Crystal & System & Theory & Remark & Result \\
\hline
Ga-adatom-stabilized clean GaN(000$\bar{1}$)-(2×2) surface & neutral In atom on Ga's site, 1.05 nm² cell & r²SCAN+rVV10 & this method missed its lab check & segregation energy from the sixth atomic layer to an adatom's place (negative if favourable) -1.07 eV; segregation energy from the sixth atomic layer to the second atomic layer (negative if favourable) -1.12 eV; segregation energy from the sixth atomic layer to the fourth atomic layer (negative if favourable) -0.05 eV \\
Al-adatom-stabilized clean AlN(000$\bar{1}$)-(2×2) surface & neutral In atom on Al's site, 1.00 nm² cell & r²SCAN+rVV10 & this method missed its lab check & segregation energy from the sixth atomic layer to an adatom's place (negative if favourable) -1.48 eV; segregation energy from the sixth atomic layer to the second atomic layer (negative if favourable) -1.28 eV; segregation energy from the sixth atomic layer to the fourth atomic layer (negative if favourable) -0.04 eV \\
clean Ge(111)-2x2, adatom model & neutral C atom on Ge's site, 1.66 nm² cell & rev-vdW-DF2//r²SCAN+rVV10 & r2SCAN+rVV10 missed its lab check & segregation energy from the sixth atomic layer to an adatom's place (negative if favourable) 1.44 eV; segregation energy from the sixth atomic layer to the top atomic layer (a site that bears an adatom) (negative if favourable) 0.49 eV; segregation energy from the sixth atomic layer to the top atomic layer (a threefold site) (negative if favourable) 0.00 eV; segregation energy from the sixth atomic layer to the second atomic layer (negative if favourable) -0.23 eV; segregation energy from the sixth atomic layer to the third atomic layer (negative if favourable) -0.13 eV \\